formula, space group, functional, remark, energy of mixing from TiAuAl and ZrAuAl in the P63/mmc structure [meV/atom]
ZrTi3Au4Al4, "C2/m, No. 12", PET-OMat-S (machine-learned potential), doubtful: the cell and its end members may not have kept one structure, 6.470